When AuGaTe$_2$ (P1, triclinic) is calculated with rVV10, the formation energy per atom is -0.10 eV per atom.